Relaxed structures from a DFT study of these cases:
- an O vacancy with added H near the interface of monoclinic HfO2(001) on amorphous SiO2
- an O vacancy near the interface of monoclinic HfO2(001) on amorphous SiO2

They can include metastable forms and reference structures, such as a clean host or a free molecule. Learned potentials proposed many of the starting structures, and made any amorphous part.

A periodic cell (HHf50O177Si39, charge +2, net moment 1 μB), relaxed in HSE06:
267
Lattice="11.4649 0 0 0.1224 11.5557 0 0 0 26.6217" pbc="T T T"
O 0.513 4.072 0.009
O 10.457 1.827 0.063
O 2.852 8.637 0.051
O 7.915 8.854 0.093
O 3.42 11.313 0.073
O 1.167 6.72 0.192
O 6.075 4.139 0.28
O 2.742 2.285 0.483
O 9.618 5.261 0.536
O 0.559 9.288 0.475
O 7.422 0.269 0.576
Hf 5.658 11.403 0.61
O 5.44 7.007 0.719
Hf 3.529 6.773 0.87
Hf 9.966 9.011 0.933
Hf 0.743 2.226 1.177
Hf 7.689 4.494 1.195
Hf 4.654 3.18 1.348
Hf 9.083 0.798 1.363
Hf 0.088 5.577 1.544
Hf 2.363 10.089 1.51
Hf 6.783 8.007 1.641
O 3.555 4.905 1.728
O 1.151 0.31 1.758
O 8.255 2.695 1.788
O 5.793 9.738 1.853
O 10.586 7.348 1.982
O 5.416 1.452 2.343
O 7.697 6.167 2.428
O 10.074 10.695 2.367
O 0.851 3.77 2.508
O 3.232 8.349 2.528
O 10.773 1.741 2.713
O 8.57 8.67 2.706
O 6.253 4.025 2.798
O 1.604 6.265 2.81
O 3.785 10.954 2.781
O 8.088 0.558 3.248
O 3.468 2.841 3.192
O 10.281 5.116 3.218
O 1.185 9.729 3.229
O 5.841 7.584 3.46
Hf 7.082 2.284 3.638
Hf 2.559 4.615 3.643
Hf 0.284 11.542 3.609
Hf 9.445 6.962 3.667
Hf 4.779 9.345 3.707
Hf 3.909 1.05 3.992
Hf 10.794 3.349 4.11
Hf 6.264 5.691 4.121
Hf 1.711 7.93 4.073
Hf 8.61 10.309 4.06
O 1.875 0.768 4.412
O 4.264 5.386 4.442
O 6.596 10.046 4.436
O 8.792 3.015 4.499
O 11.164 7.578 4.541
O 5.798 1.314 5.025
O 10.479 10.563 5.026
O 1.238 3.632 5.076
O 8.152 5.931 5.086
O 3.57 8.252 5.115
O 11.095 1.478 5.337
O 4.318 10.722 5.336
O 6.537 3.773 5.372
O 1.996 6.064 5.374
O 8.893 8.386 5.373
O 3.53 2.053 5.872
O 10.425 4.373 5.926
O 1.295 8.99 5.884
O 8.218 11.325 5.906
O 5.894 6.586 6.015
Hf 1.539 1.74 6.252
Hf 8.417 4.059 6.301
Hf 3.867 6.342 6.298
Hf 10.797 8.615 6.298
Hf 6.22 10.975 6.258
Hf 9.835 0.458 6.667
Hf 5.249 2.743 6.681
Hf 0.705 5.038 6.722
Hf 7.626 7.346 6.741
Hf 3.029 9.68 6.689
O 6.623 9.117 7.05
O 4.284 4.514 7.114
O 2.078 11.479 7.08
O 8.925 2.28 7.18
O 11.204 6.81 7.169
O 10.792 10.307 7.628
O 6.146 1.06 7.681
O 1.565 3.342 7.705
O 8.478 5.654 7.738
O 3.912 7.966 7.691
O 4.712 10.537 7.937
O 0.016 1.281 7.991
O 6.924 3.624 8
O 2.37 5.9 7.959
O 9.301 8.18 8.063
O 8.741 0.133 8.488
O 4.172 2.404 8.518
O 1.92 9.323 8.452
O 11.063 4.662 8.609
O 6.566 7.03 8.647
Hf 7.813 1.913 8.908
Hf 3.224 4.176 8.916
Hf 5.575 8.797 8.868
Hf 1.024 11.117 8.887
Hf 10.146 6.448 8.99
Hf 9.334 9.912 9.221
Hf 4.643 0.606 9.296
Hf 2.414 7.528 9.278
Hf 0.063 2.848 9.393
Hf 6.953 5.198 9.396
O 7.363 9.494 9.604
O 2.655 0.195 9.745
O 4.946 4.931 9.794
O 0.394 7.193 9.766
O 9.529 2.432 10.001
O 11.169 10.034 10.207
O 6.552 0.855 10.296
O 1.926 3.134 10.303
O 8.835 5.347 10.338
O 4.283 7.781 10.284
O 2.572 5.765 10.54
O 5.116 10.219 10.524
O 0.371 0.923 10.623
O 7.187 3.331 10.586
O 9.614 7.72 11.026
O 2 8.865 10.994
O 8.927 10.902 11.05
O 4.26 1.672 11.086
O 11.18 3.89 11.288
Hf 7.048 10.418 11.401
Hf 9.13 3.754 11.53
O 6.594 6.065 11.527
Hf 11.543 8.306 11.522
Hf 2.282 1.139 11.585
Hf 4.499 5.837 11.575
Hf 3.696 9.366 11.746
Hf 6.029 2.17 11.879
Hf 1.592 4.552 11.881
Hf 10.648 11.388 12.001
Hf 8.14 7.072 12.351
O 7.101 8.739 12.351
O 3.243 11.127 12.406
O 5.031 3.935 12.598
O 1.117 6.948 12.709
O 10.936 9.665 12.792
O 6.125 0.099 12.862
O 2.509 2.877 12.87
O 3.784 7.704 12.914
O 7.807 2.638 12.968
O 9.532 5.244 13.045
O 0.746 0.529 13.116
O 3.05 5.411 13.228
O 9.281 0.581 13.406
Si 3.917 3.262 13.605
Si 2.503 6.916 13.574
O 4.763 1.832 13.764
O 10.111 2.944 13.844
O 0.565 4.631 13.888
Si 8.832 1.946 14.075
Si 10.399 4.5 14.204
Si 5.349 0.383 14.264
O 8.309 7.136 14.321
O 1.709 9.736 14.256
Si 1.072 11.249 14.481
H 1.12 4.386 14.639
O 4.433 10.915 14.921
O 3.73 3.696 15.114
O 2.319 7.354 15.115
O 11.158 11.069 15.307
O 2.018 0.442 15.444
O 6.419 0.593 15.41
O 8.351 2.118 15.618
Si 1.811 8.815 15.609
O 9.289 9.148 15.634
O 10.295 4.738 15.771
Si 8.512 7.729 15.798
Si 3.339 11.129 16.123
Si 10.615 9.838 16.218
O 0.355 8.736 16.274
Si 6.973 1.717 16.416
O 5.956 2.985 16.468
Si 4.519 3.754 16.529
O 7.087 7.88 16.52
O 2.835 9.647 16.556
O 4.67 5.332 16.755
O 9.359 6.815 16.85
Si 10.376 5.616 17.151
O 3.74 0.448 17.363
O 0.411 6.177 17.386
O 3.512 3.07 17.576
O 4.808 7.848 17.67
O 10.303 10.393 17.67
Si 6.33 8.412 17.833
O 6.555 10.007 17.817
O 7.133 1.027 17.859
Si 4.344 6.325 17.99
Si 3.195 1.669 18.315
O 2.795 6.266 18.374
O 10.057 4.706 18.459
O 1.623 1.51 18.624
Si 1.253 6.444 18.758
Si 7.072 11.218 18.762
O 5.253 5.735 19.179
Si 10.086 10.777 19.21
O 6.845 7.817 19.264
O 1.03 7.913 19.356
O 10.755 0.584 19.492
O 8.499 10.927 19.455
O 4.034 1.678 19.669
Si 0.554 1.501 19.861
Si 10.866 4.452 19.878
O 0.714 5.398 19.857
O 5.93 11.312 19.887
O 11.404 2.961 20.049
Si 6.335 6.512 20.086
O 10.706 9.631 20.156
O 7.579 5.546 20.384
O 1.881 10.111 20.449
Si 0.694 8.995 20.486
Si 4.855 0.759 20.706
O 9.921 4.784 21.14
O 1.308 0.991 21.209
O 5.894 1.706 21.481
O 5.544 6.83 21.474
Si 2.266 11.202 21.602
O 3.864 11.522 21.596
Si 8.417 5.003 21.656
O 5.256 4.195 21.912
O 0.619 8.425 22.004
O 7.767 3.59 22.172
Si 6.261 3 22.349
Si 5.053 5.687 22.514
O 8.342 6.154 22.811
O 3.547 5.808 23.025
O 1.741 10.56 23.014
Si 0.759 9.286 23.37
O 5.981 5.783 23.837
O 6.012 2.479 23.871
O 10.785 9.781 23.897
Si 7.357 6.562 24.044
O 10.121 0.67 24.288
O 1.647 4.745 24.299
O 7.076 8.124 24.274
O 11.247 2.955 24.375
O 8.28 10.363 24.443
Si 3.179 5.178 24.481
O 3.487 1.404 24.553
O 1.311 8.352 24.564
O 10.623 5.445 24.745
Si 9.807 10.729 24.746
Si 4.751 2.422 24.854
O 4.056 3.866 24.873
Si 0.299 4.346 25.02
Si 11.069 1.589 25.167
Si 7.261 9.401 25.261
O 8.062 5.989 25.401
O 3.437 6.215 25.639
O 1.095 1.051 25.667
O 5.933 10.197 25.668
Si 9.634 6.17 25.783
Si 2.731 1.078 25.949
O 10.096 7.677 25.999
Si 1.355 8.194 26.16
O 5.154 1.819 26.33
O 9.954 10.738 26.369

A periodic cell (HHf50O177Si39, charge +1), relaxed in HSE06:
267
Lattice="11.4649 0 0 0.1224 11.5557 0 0 0 26.6217" pbc="T T T"
O 0.554 4.083 0.042
O 10.506 1.835 0.101
O 2.888 8.65 0.096
O 7.949 8.849 0.107
O 3.464 11.328 0.101
O 1.191 6.741 0.219
O 6.137 4.153 0.308
O 2.79 2.298 0.517
O 9.651 5.282 0.537
O 0.595 9.308 0.513
O 7.461 0.266 0.608
Hf 5.696 11.406 0.648
O 5.457 7.015 0.757
Hf 3.548 6.781 0.937
Hf 10.003 9.015 0.966
Hf 0.79 2.228 1.215
Hf 7.747 4.489 1.231
Hf 9.126 0.794 1.397
Hf 4.711 3.19 1.385
Hf 0.127 5.582 1.575
Hf 2.403 10.097 1.552
Hf 6.814 8.007 1.664
O 1.197 0.316 1.794
O 8.302 2.688 1.814
O 3.603 4.902 1.764
O 5.832 9.739 1.881
O 10.627 7.352 2.009
O 5.458 1.448 2.367
O 7.734 6.168 2.446
O 10.119 10.693 2.401
O 0.895 3.772 2.54
O 3.27 8.35 2.569
O 10.817 1.738 2.741
O 8.608 8.669 2.718
O 6.295 4.016 2.821
O 1.656 6.263 2.835
O 3.83 10.951 2.813
O 3.516 2.838 3.226
O 10.314 5.107 3.226
O 8.129 0.552 3.275
O 1.227 9.726 3.267
O 5.881 7.582 3.485
Hf 7.122 2.277 3.672
Hf 2.599 4.607 3.688
Hf 9.48 6.959 3.692
Hf 4.819 9.34 3.747
Hf 0.32 11.542 3.651
Hf 3.948 1.046 4.03
Hf 10.84 3.345 4.143
Hf 6.297 5.685 4.148
Hf 1.752 7.926 4.12
Hf 8.647 10.3 4.09
O 1.917 0.758 4.441
O 8.837 3.013 4.513
O 4.301 5.38 4.473
O 6.635 10.038 4.457
O 11.207 7.546 4.575
O 5.838 1.306 5.046
O 1.28 3.62 5.106
O 8.188 5.923 5.095
O 10.522 10.543 5.057
O 3.615 8.241 5.154
O 11.134 1.456 5.358
O 6.578 3.762 5.385
O 2.043 6.055 5.419
O 8.931 8.378 5.368
O 4.359 10.706 5.374
O 3.569 2.035 5.903
O 10.467 4.383 5.941
O 1.339 8.977 5.92
O 8.257 11.304 5.925
O 5.929 6.575 6.032
Hf 1.575 1.71 6.293
Hf 8.458 4.036 6.323
Hf 10.833 8.607 6.328
Hf 6.26 10.959 6.293
Hf 3.909 6.333 6.351
Hf 9.878 0.414 6.715
Hf 5.288 2.734 6.711
Hf 3.075 9.649 6.744
Hf 0.743 5.027 6.772
Hf 7.665 7.343 6.751
O 4.322 4.506 7.142
O 6.657 9.109 7.074
O 2.124 11.443 7.109
O 8.965 2.24 7.174
O 11.309 6.836 7.243
O 6.177 1.037 7.693
O 1.613 3.326 7.725
O 8.521 5.65 7.727
O 3.951 7.939 7.742
O 10.849 10.266 7.663
O 0.065 1.252 7.994
O 6.986 3.599 7.989
O 2.406 5.881 8.041
O 9.338 8.164 8.021
O 4.751 10.513 7.977
O 8.782 0.068 8.515
O 4.223 2.395 8.537
O 1.968 9.271 8.519
O 11.095 4.652 8.603
O 6.608 7.027 8.638
Hf 7.868 1.855 8.914
Hf 5.618 8.789 8.908
Hf 1.057 11.089 8.932
Hf 3.265 4.165 8.966
Hf 10.201 6.474 9.025
Hf 4.677 0.598 9.328
Hf 9.393 9.816 9.309
Hf 0.098 2.835 9.395
Hf 7.042 5.196 9.359
Hf 2.423 7.497 9.39
O 7.378 9.494 9.651
O 2.696 0.187 9.768
O 5.042 4.928 9.803
O 0.474 7.028 9.95
O 9.564 2.372 9.961
O 11.229 10.043 10.228
O 6.583 0.847 10.315
O 1.943 3.14 10.324
O 8.903 5.347 10.289
O 4.327 7.742 10.335
O 0.431 0.941 10.616
O 7.225 3.337 10.568
O 2.786 5.564 10.644
O 5.131 10.181 10.586
O 9.612 7.883 10.781
O 4.299 1.694 11.075
O 2.015 8.813 11.09
O 8.962 10.904 11.089
O 11.153 3.865 11.242
Hf 9.103 3.733 11.49
O 6.702 6.181 11.477
Hf 7.087 10.429 11.455
Hf 2.333 1.187 11.597
Hf 4.715 5.929 11.552
Hf 11.51 8.16 11.732
Hf 3.697 9.375 11.822
Hf 6.07 2.178 11.9
Hf 1.463 4.572 11.999
Hf 10.72 11.41 11.963
Hf 8.318 7.12 12.446
O 7.276 8.795 12.444
O 3.294 11.163 12.41
O 5.092 3.994 12.475
O 1.468 6.822 12.631
O 2.552 2.981 12.842
O 11.062 9.726 12.8
O 6.146 0.151 12.895
O 4 7.649 12.943
O 7.889 2.592 12.952
O 9.147 5.016 13.045
O 0.812 0.566 13.107
O 10.432 7.036 13.182
O 3.291 5.302 13.299
O 9.447 0.673 13.391
Si 3.94 3.497 13.579
O 0.333 4.741 13.595
Si 2.743 6.822 13.614
O 4.783 1.958 13.696
Si 10.451 5.54 13.918
Si 8.972 2.024 14.1
H 10.127 2.933 14.052
O 1.808 9.751 14.211
Si 5.332 0.514 14.264
O 8.09 7.041 14.426
Si 1.094 11.243 14.451
O 4.425 11.02 14.903
O 3.909 3.727 15.145
O 2.473 7.367 15.104
O 11.179 11.019 15.271
O 1.985 0.454 15.461
O 6.354 0.723 15.453
O 10.278 5.285 15.506
O 9.299 9.076 15.538
O 8.418 2.102 15.635
Si 1.891 8.818 15.558
Si 8.388 7.749 15.834
Si 10.632 9.756 16.131
Si 3.337 11.181 16.116
O 0.408 8.694 16.15
Si 7.036 1.783 16.444
O 6.971 8.06 16.513
O 2.863 9.68 16.536
O 6.098 3.103 16.569
Si 4.64 3.823 16.568
O 4.768 5.406 16.801
O 9.151 6.91 17.016
Si 10.298 5.777 17.05
O 3.738 0.495 17.359
O 0.284 6.39 17.403
O 3.617 3.131 17.6
O 10.311 10.233 17.615
O 4.719 7.922 17.708
O 7.182 1.067 17.883
Si 6.231 8.511 17.857
O 6.443 10.105 17.869
Si 4.288 6.383 17.994
O 10.057 4.672 18.241
O 2.718 6.25 18.235
Si 3.231 1.735 18.3
O 1.653 1.615 18.593
Si 1.208 6.457 18.723
Si 7.09 11.271 18.785
Si 10.118 10.701 19.133
O 10.832 0.495 19.345
O 5.099 5.846 19.275
O 6.764 7.891 19.274
O 8.537 10.896 19.399
O 1.111 7.869 19.469
O 4.05 1.696 19.668
Si 10.798 4.421 19.697
O 0.683 5.316 19.731
Si 0.537 1.504 19.775
O 11.257 2.909 19.942
O 6.012 11.391 19.973
Si 6.256 6.595 20.106
O 10.722 9.592 20.138
O 7.486 5.594 20.344
Si 0.711 8.993 20.523
O 1.88 10.126 20.468
Si 4.857 0.805 20.73
O 9.852 4.82 20.948
O 1.276 1.021 21.15
O 5.843 1.773 21.54
O 5.547 6.918 21.537
O 3.722 0.011 21.597
Si 8.39 5.047 21.566
Si 2.245 11.25 21.59
O 5.256 4.264 21.955
O 7.766 3.638 22.128
O 0.626 8.462 22.054
Si 6.263 3.066 22.375
Si 5.073 5.756 22.564
O 8.368 6.188 22.74
O 1.723 10.632 23.019
O 3.576 5.87 23.098
Si 0.779 9.336 23.407
O 6.069 2.546 23.908
O 6.035 5.832 23.861
O 10.8 9.801 23.944
Si 7.426 6.6 24.008
O 10.16 0.692 24.328
O 1.705 4.725 24.333
O 7.148 8.163 24.258
O 11.277 2.974 24.41
Si 3.222 5.2 24.537
O 8.303 10.411 24.488
O 3.543 1.437 24.586
O 1.361 8.416 24.6
O 10.702 5.478 24.764
Si 9.832 10.757 24.791
Si 4.81 2.455 24.893
O 4.115 3.899 24.924
Si 0.35 4.358 25.054
Si 11.114 1.607 25.204
O 8.143 6.019 25.348
Si 7.298 9.415 25.283
O 1.145 1.071 25.691
O 3.452 6.231 25.701
O 5.962 10.196 25.699
Si 9.691 6.196 25.788
Si 2.784 1.097 25.979
O 10.15 7.702 26.02
Si 1.392 8.218 26.194
O 5.21 1.835 26.362
O 9.986 10.757 26.413

A periodic cell (HHf50O177Si39, net moment 1 μB), relaxed in HSE06:
267
Lattice="11.4649 0 0 0.1224 11.5557 0 0 0 26.6217" pbc="T T T"
O 0.558 4.088 0.045
O 10.513 1.837 0.102
O 2.888 8.655 0.1
O 7.95 8.846 0.108
O 3.471 11.333 0.099
O 1.191 6.745 0.216
O 6.15 4.161 0.308
O 2.794 2.304 0.514
O 9.653 5.287 0.533
O 0.596 9.314 0.517
O 7.466 0.261 0.615
Hf 5.699 11.409 0.666
O 5.452 7.021 0.764
Hf 3.543 6.785 0.955
Hf 10.004 9.019 0.975
Hf 0.795 2.233 1.221
Hf 7.755 4.49 1.242
Hf 9.131 0.796 1.406
Hf 4.724 3.195 1.392
Hf 0.133 5.589 1.584
Hf 2.41 10.104 1.561
Hf 6.816 8.004 1.674
O 1.205 0.323 1.791
O 8.307 2.686 1.806
O 3.612 4.901 1.76
O 5.841 9.74 1.882
O 10.629 7.356 2.006
O 5.467 1.447 2.361
O 10.126 10.693 2.399
O 0.903 3.777 2.54
O 7.74 6.17 2.451
O 3.279 8.356 2.571
O 10.822 1.743 2.737
O 8.613 8.67 2.72
O 6.3 4.017 2.821
O 1.675 6.271 2.823
O 3.844 10.957 2.809
O 3.531 2.845 3.227
O 10.33 5.119 3.229
O 8.144 0.559 3.286
O 1.238 9.735 3.267
O 5.888 7.586 3.49
Hf 7.132 2.285 3.684
Hf 2.609 4.614 3.696
Hf 9.487 6.967 3.705
Hf 0.328 11.551 3.658
Hf 4.827 9.347 3.758
Hf 3.958 1.052 4.04
Hf 1.762 7.932 4.131
Hf 8.652 10.299 4.102
Hf 10.848 3.35 4.152
Hf 6.308 5.687 4.163
O 1.927 0.764 4.436
O 8.842 3.047 4.487
O 4.312 5.387 4.469
O 6.639 10.041 4.455
O 11.218 7.558 4.568
O 5.851 1.311 5.043
O 1.294 3.633 5.1
O 8.201 5.929 5.1
O 10.531 10.555 5.051
O 3.627 8.252 5.156
O 11.143 1.466 5.345
O 6.586 3.769 5.386
O 2.059 6.071 5.408
O 8.942 8.38 5.371
O 4.367 10.716 5.375
O 3.58 2.039 5.902
O 10.477 4.371 5.95
O 1.349 8.986 5.917
O 8.264 11.271 5.935
O 5.941 6.575 6.038
Hf 1.581 1.718 6.3
Hf 8.463 4.038 6.335
Hf 10.842 8.611 6.341
Hf 6.266 10.953 6.309
Hf 3.919 6.342 6.362
Hf 9.884 0.418 6.715
Hf 5.3 2.737 6.722
Hf 0.753 5.048 6.776
Hf 7.68 7.338 6.777
Hf 3.08 9.661 6.76
O 8.903 2.205 7.089
O 4.333 4.51 7.134
O 6.66 9.099 7.075
O 2.139 11.457 7.108
O 11.321 6.853 7.229
O 6.174 1.032 7.684
O 1.63 3.334 7.714
O 8.542 5.641 7.737
O 3.962 7.947 7.743
O 10.86 10.267 7.661
O 0.073 1.265 7.968
O 6.993 3.604 8.004
O 2.424 5.894 8.032
O 9.345 8.168 8.028
O 4.762 10.509 7.984
O 8.812 0.085 8.518
O 4.237 2.399 8.538
O 1.974 9.287 8.519
O 11.153 4.701 8.587
O 6.631 7.019 8.655
Hf 7.872 1.863 8.906
Hf 5.631 8.781 8.923
Hf 1.049 11.109 8.947
Hf 3.292 4.178 8.971
Hf 10.21 6.476 9.061
Hf 4.68 0.6 9.34
Hf 9.412 9.825 9.325
Hf 0.127 2.872 9.377
Hf 7.104 5.191 9.417
Hf 2.421 7.511 9.4
O 7.384 9.512 9.647
O 9.573 2.547 9.742
O 2.696 0.19 9.773
O 5.065 4.911 9.815
O 0.48 7.071 9.958
O 11.233 10.08 10.232
O 6.581 0.85 10.309
O 1.994 3.152 10.314
O 8.942 5.395 10.33
O 4.335 7.746 10.337
O 0.424 0.987 10.597
O 7.269 3.309 10.613
O 2.797 5.591 10.628
O 5.138 10.183 10.597
O 9.625 7.945 10.781
O 4.299 1.684 11.085
O 2.024 8.843 11.085
O 8.95 10.949 11.079
O 11.207 3.932 11.189
Hf 4.718 5.931 11.547
O 6.699 6.168 11.461
Hf 7.099 10.412 11.472
Hf 2.314 1.209 11.593
Hf 9.17 3.554 11.574
Hf 11.51 8.247 11.748
Hf 3.697 9.402 11.831
Hf 6.079 2.168 11.909
Hf 10.506 0.013 12.017
Hf 1.467 4.599 11.98
Hf 8.356 7.061 12.389
O 7.315 8.754 12.406
O 3.265 11.181 12.423
O 5.096 3.984 12.478
O 1.473 6.859 12.632
O 2.548 2.992 12.836
O 11.058 9.816 12.795
O 6.118 0.119 12.899
O 4.009 7.678 12.947
O 7.846 2.514 13.026
O 9.17 4.966 13.043
O 0.784 0.607 13.124
O 10.437 7.022 13.153
O 3.311 5.324 13.285
O 9.304 0.456 13.598
Si 3.938 3.487 13.569
O 0.359 4.74 13.595
Si 2.753 6.84 13.603
O 4.764 1.944 13.705
Si 10.464 5.522 13.894
Si 8.94 1.911 14.147
H 10.122 2.79 14.098
O 1.801 9.739 14.2
Si 5.316 0.5 14.263
O 8.091 7.014 14.388
Si 1.081 11.234 14.432
O 4.423 10.989 14.904
O 3.893 3.732 15.135
O 2.487 7.363 15.105
O 11.209 11.003 15.319
O 1.989 0.447 15.433
O 6.323 0.72 15.466
O 10.293 5.279 15.49
Si 1.882 8.806 15.547
O 9.298 9.05 15.519
O 8.395 2.094 15.693
Si 8.376 7.726 15.791
O 0.399 8.657 16.132
Si 10.627 9.725 16.122
Si 3.323 11.167 16.1
Si 7.005 1.774 16.462
O 6.961 8.057 16.48
O 2.836 9.675 16.537
O 6.063 3.092 16.595
Si 4.611 3.814 16.562
O 4.743 5.396 16.806
Si 10.279 5.765 17.029
O 9.118 6.882 16.991
O 3.72 0.482 17.349
O 0.255 6.389 17.411
O 3.575 3.125 17.587
O 10.291 10.163 17.622
O 4.71 7.912 17.693
Si 6.227 8.495 17.829
O 7.134 1.059 17.908
O 6.424 10.089 17.869
Si 4.265 6.38 17.988
O 10.04 4.657 18.223
O 2.695 6.259 18.235
Si 3.209 1.721 18.282
O 1.632 1.598 18.584
Si 1.184 6.445 18.722
Si 7.065 11.253 18.789
Si 10.097 10.672 19.123
O 6.76 7.868 19.246
O 10.813 0.469 19.315
O 5.068 5.846 19.278
O 8.517 10.878 19.395
O 1.08 7.846 19.489
O 4.035 1.683 19.649
Si 10.778 4.402 19.675
O 0.671 5.285 19.718
Si 0.51 1.484 19.754
O 11.223 2.886 19.924
O 5.992 11.367 19.988
Si 6.24 6.587 20.091
O 10.701 9.586 20.157
O 7.465 5.579 20.33
Si 0.689 8.981 20.533
O 1.864 10.109 20.468
Si 4.837 0.8 20.719
O 9.835 4.81 20.928
O 1.243 1.005 21.135
O 5.817 1.78 21.525
O 5.546 6.92 21.529
O 3.697 0.015 21.59
Si 8.376 5.041 21.55
Si 2.223 11.244 21.581
O 5.246 4.271 21.957
O 7.753 3.633 22.118
O 0.614 8.455 22.066
Si 6.248 3.066 22.366
Si 5.072 5.765 22.564
O 8.361 6.19 22.717
O 1.708 10.633 23.015
O 3.578 5.885 23.105
Si 0.769 9.336 23.413
O 6.065 2.54 23.897
O 6.04 5.843 23.856
O 10.789 9.803 23.944
Si 7.434 6.609 23.997
O 10.164 0.696 24.33
O 1.714 4.723 24.336
O 7.156 8.172 24.251
O 11.282 2.978 24.414
Si 3.228 5.208 24.545
O 8.3 10.421 24.493
O 3.545 1.445 24.588
O 1.36 8.426 24.606
O 10.713 5.485 24.763
Si 9.829 10.764 24.797
Si 4.814 2.459 24.896
O 4.128 3.909 24.916
Si 0.356 4.361 25.059
Si 11.12 1.61 25.208
O 8.157 6.025 25.327
Si 7.297 9.419 25.29
O 1.151 1.07 25.685
O 3.454 6.236 25.71
O 5.963 10.2 25.704
Si 9.7 6.203 25.787
Si 2.788 1.102 25.982
O 10.155 7.71 26.016
Si 1.393 8.226 26.201
O 5.218 1.843 26.361
O 9.988 10.76 26.414
